Simulation summary

At the r2SCAN+rVV10 level, the reaction S-S + H2 → S-H + H-S of one molecule with one S-S bond in GeS2 in the amorphous state (at one 2.05 Å bond picked for a low transition state and as typical, with the attacked S bonded to 1 S and 1 Ge, and the leaving S to 1 S and 1 Ge at an angle of 100° to the bond, with the molecule beside it, before it reacts) (remark: a learned potential made the glass) shows a distance from the attacked S to the leaving S of 2.06 Å, a distance from the attacked S to the molecule's attacking H of 3.50 Å, a distance from the molecule's attacking H to the transferred H of 0.75 Å and a distance from the leaving S to the transferred H of 3.61 Å.